Calculated properties

We ran mBEEF on ordered Ga₀.₈Al₀.₂P₀.₈As₀.₂ (I4̄m2, no. 119) and found that its hole eff. mass (directional harmonic avg.) is 0.266 m0. We ran DFT (LDA) on a (001)-oriented film of MoNi₂ (thickness ≈ 11 Å, Si substituted for the outermost Ni) and found that its electronic density of states near the Fermi level (within about 0.2 eV) is 0.673 states/eV per atom. We ran SG4 on Ga₂S₂Te (I4₁md, no. 109) and found that its compression modulus is 26 GPa. We ran DFT (PBEsol) on NaTaN2 (I-42d) (remark: without LO-TO splitting) and found that its top zone-centre optical mode is 970 cm^-1.